DFT (r2SCAN) predicts that non-polar orthorhombic (Pbcn) HfO2 with Ti on 6.25% of the cation sites (clamped to the polar phase's (001) plane at -1% biaxial strain, in its own lowest orientation, one quasi-random Hf30Ti2O64 cell) (remark: not checked against measurements) has a shortest edge length of the pseudo-cubic unit cell of 4.961 Å, an intermediate edge length of the pseudocubic cell of 5.190 Å and a longest edge of the pseudocubic cell of 5.670 Å.
DFT (r2SCAN) gives antipolar orthorhombic (Pbca) HfO2 with Si on 6.25% of the cation sites (clamped to the polar phase's (111) plane at -2% biaxial strain, in its own lowest orientation, one quasi-random Hf30Si2O64 cell) (remark: not checked against measurements) a shortest edge length of the pseudo-cubic unit cell of 4.972 Å, an intermediate edge length of the pseudocubic cell of 5.023 Å and a longest edge of the pseudocubic cell of 5.186 Å.
r²SCAN+rVV10 predicts that monoclinic (P21/c) ZrO2 with Cd on 9.38% of the cation sites and compensating vacancies on 4.69% of the O sites (stress-free, one quasi-random Zr29Cd3O61 cell) (remark: not checked against measurements) has a shortest edge length of the pseudo-cubic unit cell of 5.168 Å, an intermediate edge length of the pseudocubic cell of 5.185 Å and a longest edge of the pseudocubic cell of 5.323 Å.
DFT (PBEsol) gives tetragonal (P42/nmc) HfO2 with La on 12.5% of the cation sites and compensating vacancies on 3.12% of the O sites, with the dopants clustered on neighbouring sites (stress-free, Hf28La4O62 cell) (remark: not checked against measurements; the tetragonal cell is distorted, and is tetragonal only on average) a shortest edge length of the pseudo-cubic unit cell of 5.128 Å, an intermediate edge length of the pseudocubic cell of 5.149 Å and a longest edge of the pseudocubic cell of 5.206 Å.
DFT (PBEsol) gives polar orthorhombic (Pca21) HfO₂ with Al on 6.25% of the cation sites and compensating vacancies on 1.56% of the O sites (clamped to the polar phase's (001) plane at -1% biaxial strain, in its own lowest orientation, one quasi-random Hf30Al2O63 cell) (remark: not checked against measurements) a shortest edge length of the pseudo-cubic unit cell of 4.948 Å, an intermediate edge length of the pseudocubic cell of 5.062 Å and a longest edge of the pseudocubic cell of 5.167 Å.
DFT (PBEsol) predicts that cation-anion co-doped Hf₀.₅Zr₀.₅O₂ (La on 12.5% of metal sites, F on 6.25% of anion sites) in the antipolar orthorhombic Pbca phase (stress-free, one quasi-random Hf14Zr14La4O60F4 cell) (remark: not checked against measurements) has a shortest edge length of the pseudo-cubic unit cell of 5.105 Å, an intermediate edge length of the pseudocubic cell of 5.161 Å and a longest edge of the pseudocubic cell of 5.290 Å.
DFT (PBEsol) gives germanium-doped tetragonal Hf₀.₅Zr₀.₅O₂ (P42/nmc) with 3.12% of cation sites taken by Ge and 1.56% of O sites empty without charge compensation (stress-free, one quasi-random Zr16Hf15GeO63 cell) (remark: not checked against measurements; the tetragonal cell is distorted, and is tetragonal only on average) a shortest edge length of the pseudo-cubic unit cell of 5.066 Å, an intermediate edge length of the pseudocubic cell of 5.073 Å and a longest edge of the pseudocubic cell of 5.175 Å.
DFT (r2SCAN) predicts that La-doped monoclinic ZrO₂ (P21/c) with La on 18.8% of cation sites and charge-compensating vacancies on 4.69% of O sites (stress-free, one quasi-random Zr26La6O61 cell) (remark: not checked against measurements) has a shortest edge length of the pseudo-cubic unit cell of 5.260 Å, an intermediate edge length of the pseudocubic cell of 5.310 Å and a longest edge of the pseudocubic cell of 5.396 Å.